Calculated properties

| compound | symmetry | theory | remark | result |
|---|---|---|---|---|
| F5Mn2 | #2 | hybrid DFT (HSE06) | - | magnetic moment 0.00 μ_B/atom |
| B2Mn3 | #65 | DFT (r2SCAN) | - | shear modulus G 138 GPa; elastic modulus 311 GPa |
| Ni4SiSr | #11 | DFT (r2SCAN) | the magnetic order is undecided | magnetic moment 0.00 μ_B/atom |
| Ge4Mn3MoSm2 | #115 | DFT (r2SCAN) | - | heat of formation -0.56 eV atom⁻¹ |